Calculated properties

SiH3SiH2SiH2 on Ru/Si-terminated CsCl-type RuSi(110) precovered with 12.3 O atoms per square nanometre, 0.97 nm² cell | rev-vdW-DF2 (remark: the surface itself rearranges; the layer rearranges into a lower form than its reference; the search may have missed a lower arrangement of the layer; may include a further rebuilding of the surface) | net Bader charge on the adsorbate 0.25 e | work function change on adsorption -0.18 eV | highest harmonic wavenumber of the adsorbate 2180 cm-1
amorphous In-Zn-O with In:Zn = 1:2, O atom (bonded to 1 In and 3 Zn; to 1 In and 4 Zn without the defect; 3.54 Å from the defect) at an O vacancy holding one H (charge +1; as H on metal; the missing O was bonded to 4 Zn; nearest metals Zn at 1.9 Å, Zn at 1.9 Å, Zn at 2.4 Å, Zn at 3.1 Å and Zn at 3.2 Å) | DFT-r2SCAN (remark: such values missed their lab check; a learned potential made the glass) | quadrupole coupling C_Q of ¹⁷O -2.31 MHz | field-gradient asymmetry η 0.25
amorphous In-Zn-O with In:Zn = 2:1, O atom (bonded to 3 In and 1 Zn; 3.19 Å from the defect) at an O vacancy (charge +2; the missing O was bonded to 2 In and 2 Zn; nearest metals Zn at 2.0 Å, In at 2.2 Å, Zn at 2.3 Å, In at 2.4 Å and In at 3.6 Å) | DFT-r2SCAN (remark: not checked against measurements; a learned potential made the glass; includes a lasting rearrangement of the glass; without the cell's charged background, about 0.2 eV higher per unit of positive charge; with the core hole its sign may differ) | initial-state O 1s binding-energy shift (relative to its element's mean in the defect-free film) 0.17 eV | initial-state O 1s binding-energy shift (relative to the same atom without the defect) 0.17 eV
amorphous indium gallium zinc oxide with an atomic ratio of In:Ga:Zn = 5:1:3, O atom (neighbours Zn at 1.93 Å (which has 4 O), In at 2.15 Å (6 O), In at 2.17 Å (5 O), In at 2.22 Å (5 O)), defect-free, quenched sample 2, 1 eV broadening, energy scale calibrated to ZnO's measured peak | LAK with a full core hole on r2SCAN geometries (remark: such values missed their lab check; a learned potential made the glass) | onset of the O K-edge absorption (where the cross-section reaches 0.25 Mb) 531.63 eV | centroid of the O K-edge absorption (over 528 to 548 eV) 538.39 eV | peak energy of the O K-edge absorption (1st of 4 peaks) 533.2 eV | peak energy of the O K-edge absorption (2nd of 4 peaks) 535.0 eV | peak energy of the O K-edge absorption (3rd of 4 peaks) 537.5 eV | peak energy of the O K-edge absorption (4th of 4 peaks) 539.9 eV
bare Ge(100) surface with buckled (asymmetric) dimers ordered p(2×2), reaction SiH2Cl2 → SiH2Cl* + Cl* (dissociative adsorption), 1.28 nm² cell | transition-state theory on RPBE//r2SCAN+rVV10 (remark: r2SCAN+rVV10 missed its lab check on barriers; a barrierless path may exist) | log10 of the rate of crossing the barrier in s⁻¹ (from the gas at 1 Torr, per free site, 100 °C) -7.8 | log10 of the rate of crossing the barrier in s⁻¹ (from the gas at 1 Torr, per free site, 200 °C) -6.0 | log10 of the rate of crossing the barrier in s⁻¹ (from the gas at 1 Torr, per free site, 300 °C) -4.8 | log10 of the rate of crossing the barrier in s⁻¹ (from the gas at 1 Torr, per free site, 400 °C) -3.9
Si(111) covered with hydrogen except at the reacting site, band of the Si-Si stretch of SiH3 bonded to Si (mixed with the Si-Si stretch of SiH2 bonded to two Si; motion of the slab's own bonds; one mode per cell) at the reacting site after the step Si2H6(g) → Si2H5* + H* (at two neighbouring top atoms (bare Si and bare Si)), 1.2 nm² cell | r2SCAN+rVV10 (remark: not checked against measurements; the product may have lower forms; less sure, as it couples to atoms that were held) | infrared intensity (per cell, field normal to the surface) 0.6 km/mol
Ru(chd)(CO)3* → Ru(cyclo[CH2CHCHCHCHCH])(CO)3* + H* (chd = 1,3-cyclohexadiene) on Ru(0001) with a preadsorbed CO layer of 3.8 per nm², 1.59 nm² cell, chd: 1,3-cyclohexadiene | rev-vdW-DF2 (remark: this method missed its lab check on clean surfaces' barriers) | activation barrier from the adsorbed reactant 1.07 eV | energy of the transition state relative to the gas-phase reactant -2.70 eV
Cr adatom at a close-packed Cu(100) step | transition-state theory on r2SCAN+rVV10 (remark: this method missed its lab check on barriers) | rate per path of hopping on the terrace (25 °C) 1.5e+06 s⁻¹ | rate per path of hopping on the terrace (100 °C) 2.8e+07 s⁻¹ | rate per path of hopping on the terrace (250 °C) 7.9e+08 s⁻¹ | rate per path of hopping on the terrace (400 °C) 5e+09 s⁻¹
transition state of the gas-phase reaction Hf(MeCp)2(CH3)2 + Si(OH)(CH3)(OSiH3)2 → Hf(OSi(CH3)(OSiH3)2)(MeCp)(CH3)2 + MeCpH, singlet path; second reactant: a molecular model of a silanol beside a methyl; surface modeled: a low-k organosilicate; MeCpH: 1-methylcyclopentadiene | ωB97X-D3(BJ) | magnitude of the imaginary frequency 1251 cm-1 | total Hirshfeld charge on the first reactant's atoms 0.07 e
diamond (Fd-3m) with 0.781% of the C atoms replaced by Sb (1.4×10²¹ cm⁻³), periodic array of neutral dopants, at the undoped r2SCAN lattice, no spin-orbit coupling | LAK on r2SCAN geometries (remark: not checked against measurements) | band velocity relative to the undoped band's (corrected for the array's band folding, at the Fermi surface) 0.99 | spectral weight kept by the unfolded band (at the Fermi surface) 82 % | share of the band on Sb (at the Fermi surface) 7.2 % | share of the band on the replaced atom before doping (at the Fermi surface) 0.8 %
VN (P-6m2, No. 187), F trapped at a vacancy of V | PBEsol on rescaled r2SCAN geometries (remark: not checked against measurements) | log10 of the vacancies per host atom needed to trap half of the F (100 °C) -36.3 | log10 of the vacancies per host atom needed to trap half of the F (400 °C) -20.6 | log10 of the vacancies per host atom needed to trap half of the F (800 °C) -13.3
hexagonal BN, nearest-neighbor Be_{B}–C_{N} pair, at the measured lattice, charge +1, spin 1/2, about Cs symmetry, nucleus: Be with 3 N at 1.67 to 1.88 Å and 1 C at 1.75 Å, part of the defect, 1.67 Å from the atom with the most spin | DFT-HSE06 | net p spin on the atom (in its PAW sphere) 0.017 electrons
amorphous In-Ga-O with In:Ga = 2:1, O atom (bonded to 4 In; 3.60 Å from the defect) at an O vacancy (charge 0; the missing O was bonded to 2 In and 1 Ga; nearest metals Ga at 1.5 Å, In at 1.9 Å, In at 2.4 Å, In at 3.2 Å and Ga at 3.3 Å) | DFT-r2SCAN (remark: such values missed their lab check; a learned potential made the glass) | quadrupole coupling C_Q of ¹⁷O 2.74 MHz | field-gradient asymmetry η 0.22
surface-hydroxylated α-Al2O3(0001) with bridge-bonded OH at an areal density of 15.3 nm⁻², band of the Si-O stretch of O bonded to two Al and Si (mixed with the bend of OH bonded to two Al; skeletal bend at Si bonded to three C and O; one mode per cell) at the reacting site before the step O-SiMe3* + TiCl4 → O-TiCl3* + SiMe3Cl (earlier: SiMe3(NMe2) binds at O-H and loses NMe2 as HNMe2), 1.4 nm² cell | rev-vdW-DF2 (remark: not checked against measurements) | infrared intensity (per cell, field normal to the surface) 66 km/mol
MoOCl4* → MoCl4* + O* on Mo(321) precovered with 7.2 CH3/nm², 1.11 nm² cell | optB88-vdW//rev-vdW-DF2 (remark: the same calculation in rev-vdW-DF2 missed its lab check on clean surfaces' barriers; the barrier may be too high, as the path starts above the reactants' lowest state; the layer rearranges into a higher form than its reference, and a lower one may exist; the search may have missed a lower arrangement of the layer; the clean surface's value is doubtful) | energy of the transition state less that on the clean surface, both relative to the gas 4.99 eV
bare monoclinic HfO2(-111), adsorbed product of the step GaEt3 → GaEt2* + Et*, coverage 0.76 per nm² | r2SCAN on r2SCAN+rVV10 geometries (remark: the product may have lower forms) | shift of the vacuum level by the adsorbate (relative to the adsorbate-free surface) -0.19 eV
CH3CH2CH2CH3* dissociation to CH3CH2CH2CH2* + H* at the (100) surface of iridium | harmonic transition-state theory on optB88-vdW//rev-vdW-DF2 (remark: the same calculation in rev-vdW-DF2 missed its lab check on barriers) | log10 of the forward rate constant in s⁻¹ (200 °C) 8.0 | log10 of the forward rate constant in s⁻¹ (300 °C) 8.8 | log10 of the forward rate constant in s⁻¹ (400 °C) 9.3 | log10 of the backward rate constant in s⁻¹ (300 °C, per site at unit coverages) 6.2 | log10 of the reaction probability per collision from the gas (300 °C) -1.3
a single Ir adatom on Pt(100) | transition-state theory on PBEsol with r2SCAN+rVV10's prefactor (remark: the same calculation in r2SCAN+rVV10 missed its lab check on barriers; functionals disagree on its spin) | rate per path of hopping in the easiest direction (25 °C) 6.1e-14 s⁻¹ | rate per path of hopping in the easiest direction (100 °C) 8.4e-09 s⁻¹ | rate per path of hopping in the easiest direction (250 °C) 0.0062 s⁻¹ | rate per path of hopping in the easiest direction (400 °C) 11 s⁻¹
HfH(NH)Cl(a) → HfHCl(a) + NH(a), HfN(100), Hf/N termination | rev-vdW-DF2 | Hf-N distance in the transition state (breaking bond) 3.12 Å | magnitude of the transition state's imaginary frequency (rigid slab) 228 cm-1 | net Bader charge on the adsorbate in the transition state -1.21 e | zero-point correction to the forward barrier -0.03 eV
zinc-blende ZnS (F-43m), Al on Zn's site next to Na on Zn's site, charge 0, atom: Al with 4 S at 2.22 to 2.29 Å, part of the defect | DFT-r2SCAN | Bader charge of Al (ground state) 2.28 e
α-cristobalite SiO2(101) slab terminated by 4.9 single Si–OH groups per nm² of surface, etch step (*NH)Si(CH3)3 + HF(g) → *NH2 + SiF(CH3)3(g) (HF breaking the last Si-N back bond), 1.63 nm² cell | HSE06-D3(BJ)//r2SCAN+rVV10 (remark: the saddle covers only a later part of the step) | calculated gap of the thin slab with its surface states (at the transition state) 5.98 eV
BAs (F-43m) with Se on 3.12% of the As sites (1.1×10²¹ cm⁻³), periodic array of neutral dopants, at the undoped r2SCAN lattice, no spin-orbit coupling | LAK on r2SCAN geometries (remark: the same calculation in HSE06 missed its lab check) | optical effective mass (undoped host with as many electrons in rigid bands) 0.376 m_e | unscreened plasma energy (undoped host with as many electrons in rigid bands) 2.04 eV
AlN with dual cation substitution by Sr (8.33%) and Zr (8.33%) in the layered-hexagonal (h-BN-type) phase, layers held planar, stress-free, one quasi-random Al40Sr4Zr4N48 cell | HSE06 on r2SCAN+rVV10 geometries (remark: this method missed its lab check) | calculated band gap (counting any defect levels) 3.0 eV
beta-Ga2O3 (C2/m, No. 12), nearest-neighbor Mg_{Ga}–Mg_{Ga} pair, charge 0, spin 1, on the Ga site with 4 O at a mean 1.84 Å and the Ga site with 6 O at a mean 2.00 Å, about C1 symmetry, nucleus: O with 3 Ga at 1.87 to 2.02 Å, 3.96 Å from the atom with the most spin | DFT-HSE06 | isotropic ¹⁷O hyperfine coupling a -27.3 MHz | axial ¹⁷O hyperfine coupling b (A∥ = a + 2b) -21.0 MHz | quadrupole coupling eQVzz/h of ¹⁷O 0.94 MHz | field-gradient asymmetry η 0.05 | net spin on the atom (in its Voronoi cell) 0.247 electrons | net s spin on the atom (in its PAW sphere) 0.008 electrons